GGA-PBE gives S5 Se3 (space group I4/mmm, tetragonal) a density of 4.266 g/cm³, a mean distance to the nearest neighbour of 2.675 Å, a lattice constant a of 7.567 Å, a lattice constant c of 5.401 Å, a mean distance from S to its 6 nearest neighbours of 2.684 Å and a mean distance from Se to its 6 nearest neighbours of 2.684 Å.

GGA-PBEsol predicts that a neutral Si vacancy in Co4GeSi3 (space group R3) (32-atom cell, from the pure elements) (remark: doubtful) has a defect formation energy of 2.90 eV.

LDA gives Au4 Fe3 Ni1 (space group P2/m, monoclinic) an energy of formation of 0.20 eV per atom.

MS2 gives Au1 Br3 Rb1 (space group C2/m, monoclinic) (remark: doubtful: it includes the strain energy of another functional's geometry) an energy of formation of -0.94 eV per atom.